Simulation summary

Task: estimate the DFT-r2SCAN result for Br migration by the interstitial mechanism in Cu [Fm-3m] (on the way Br takes a site of Cu and pushes that atom out) (remark: not checked against measurements; the small cell strains the interstitial, raising its energy; the small cell strains the saddle, raising its energy; one hop wasn't confirmed by a DFT saddle, so a barrier may be higher).
Answer: migration barrier for diffusion in three dimensions (without zero-point energy) 0.39 eV and migration barrier for diffusion in three dimensions (with zero-point energy) 0.37 eV

Q: What does RPBE give for the Fe monomer at an A step (square microfacet) on Os(0001) (remark: the same calculation in r2SCAN+rVV10 missed its lab check on metal adatoms)?
A: The adsorption energy at the step's foot, from the free atom (negative if bound) is -4.842 eV.

Q: What does DFT-HSE06 give for Sc on Hf's site next to interstitial Cu in monoclinic HfO2 [P21/c] (charge +1, spin 1/2, about C1 symmetry, nucleus: O with 1 Cu at 1.93 Å and 3 Hf at 2.15 to 2.21 Å, 1.93 Å from the atom with the most spin)?
A: The net p spin on the atom (in its PAW sphere) is 0.073 electrons.

Q: What does DFT-r2SCAN give for a Ga atom (bonded to 5 O; 2.94 Å from the defect) at interstitial H (charge -1; as a hydroxyl; nearest metals Ga at 2.4 Å, Ga at 2.6 Å, Ga at 2.8 Å, Ga at 2.8 Å and Ga at 2.9 Å) in amorphous form of Ga2O3 (remark: not checked against measurements; a learned potential made the glass; metals trap two of the electrons; without the cell's charged background, about 0.2 eV higher per unit of positive charge; with the core hole its sign may differ)?
A: The initial-state Ga 1s binding-energy shift (relative to its element's mean in the defect-free film) is 0.08 eV and the initial-state Ga 1s binding-energy shift (relative to the same atom without the defect) is -0.23 eV.

Q: What does ωB97M-V/SMD//B3LYP-D4 give for the aqueous SiF3-OSiH3 + HF2⁻ reaction (Si–O cleavage, SiO2 cluster model) (no additional explicit waters, 1 M etchant, associative pathway) (remark: this method missed its lab check; with so few waters the barrier may be far off)?
A: The gas-phase electronic part of the Gibbs energy barrier at 25 °C is 91.6 kJ/mol, the continuum solvation part of the Gibbs energy barrier at 25 °C is -24.6 kJ/mol, the zero-point part of the Gibbs energy barrier at 25 °C is -9.9 kJ/mol, the thermal enthalpy part of the Gibbs energy barrier at 25 °C is -1.9 kJ/mol and the entropic (-TΔS) part of the Gibbs energy barrier at 25 °C is 5.4 kJ/mol.

Task: estimate the B3LYP-D4/C-PCM result for the combined attack of H3PO4(aq) and H3O⁺(aq) that cleaves the Si–N bond in silicon nitride modeled as the cluster Si(OH)3-N(SiH3)2 (associative reaction path, 1 M etchant as a preformed complex, 3 added explicit waters) (remark: this method missed its lab check; ωB97M-V's Si-N barriers are far below those from measured etch rates).
Answer: Gibbs energy rise at 25 °C (between the two points that set ωB97M-V's barrier) 52.4 kJ/mol

Q: What does DFT-r2SCAN give for an O atom (neighbours In at 2.05 Å (which has 5 O), In at 2.15 Å (6 O), In at 2.22 Å (6 O); 2.71 Å from the defect) at interstitial H (charge -1; as H on metal; nearest metals In at 1.8 Å, Zn at 2.2 Å, In at 2.8 Å, In at 3.2 Å and In at 3.2 Å) in amorphous In-Ga-Zn oxide (In:Ga:Zn = 10:1:1) (remark: such values missed their lab check; a learned potential made the glass; usually not the lowest form at this charge; includes a lasting rearrangement of the glass)?
A: The quadrupole coupling C_Q of ¹⁷O is 5.19 MHz and the field-gradient asymmetry η is 0.82.

Q: What does DFT-r2SCAN give for Σ3 (111)[1-10] symmetric tilt grain boundary of CsCl-structured RuAl with substitutional Ta on Al sites (6.49 at/nm² of solute) (remark: the solute's site lies off the boundary plane)?
A: The shortest Ta-Ru distance is 2.59 Å, the shortest Ta-Al distance is 3.04 Å, the Bader charge of the Ta solute is 1.36 e and the expansion normal to the boundary, relative to the clean one is 0.21 Å.